First-principles data

We ran HSE06 on the Ga_Sn–Sb_Sn pair in cassiterite (SnO₂) (charge +1, spin 1/2, about Cs symmetry, nucleus: Sb with 6 O at 1.97 to 2.01 Å, part of the defect, 4.88 Å from the atom with the most spin) (remark: the isotropic part lacks core polarization) and found that its antimony-121 hyperfine interaction tensor eigenvalue of least magnitude is -0.38 MHz, its intermediate-magnitude principal value of the ¹²¹Sb hyperfine tensor is -0.78 MHz and its ¹²¹Sb principal hyperfine coupling constant of largest magnitude is -0.97 MHz.